DFT results

Calculations on the (110) surface of B2 TiZn (space group Pm-3m) (6.6 Å film) with WC (remark: doubtful: it includes the strain energy of another functional's geometry) yield a surface energy per unit area of 2.1 J/m2.
With PBE+rVV10L, we obtain for the (110) surface of Ge2N2O (space group Imm2) (11.8 Å film) (remark: doubtful: it includes the strain energy of another functional's geometry) a surface energy per unit area of 1.6 J/m2.
With PET-OMAD-S+D3(BJ) (machine-learned potential), we obtain for the (001) facet of cubic BH4Rb (space group F-43m) (17.4 Å thick film) a surface energy per unit area of 0.2 J/m2.
Calculations on the (10-10) facet of B8 MgTe (10.9 Å thick film) with GGA-PBE (remark: doubtful: it includes the strain energy of another functional's geometry) yield a surface energy per unit area of 0.4 J/m2.
Calculations on the (11-20) facet of trigonal ordered Cd0.5Hg0.5S0.5Te0.5 (space group P3m1) (6.6 Å thick film) with GGA-PBE (remark: doubtful: it includes the strain energy of another functional's geometry) yield a surface energy per unit area of 0.1 J/m2.
With PET-OMat-S (machine-learned potential), we obtain for the (10-10) facet of rhombohedral ordered Zr0.5Ti0.5N (space group R-3m) (3.6 Å thick film) a surface energy per unit area of 2.3 J/m2.
Calculations on the (11-20) facet of trigonal CSiSn2 (space group P3m1) (3.9 Å thick film) with GGA-PBE yield a surface energy per unit area of 0.5 J/m2.
Calculations on the (110) surface of rock-salt TiN (space group Fm-3m) (6.0 Å film) with rev-vdW-DF2 (remark: doubtful: it includes the strain energy of another functional's geometry) yield a surface energy per unit area of 3.1 J/m2.
Calculations on the (11-20) facet of trigonal AlIn2NP2 (space group P3m1) (7.7 Å thick film) with GGA-PBEsol yield a surface energy per unit area of 0.7 J/m2.
With PET-MAD-S 1.6 (machine-learned potential), we obtain for the (100) facet of tetragonal intermetallic Ta2Ga3 (space group P4/m) (22.1 Å thick film) a surface energy per unit area of 2.0 J/m2.
With rigid-ion Morse (force field), we obtain for the (100) facet of rutile GeO2 (space group P42/mnm) (13.3 Å thick film) a surface energy per unit area of 2.1 J/m2.
Calculations on the (001) facet of orthorhombic Ge2Mo (12.8 Å thick film) with MACE-MPA-0 (machine-learned potential) yield a surface energy per unit area of 2.0 J/m2.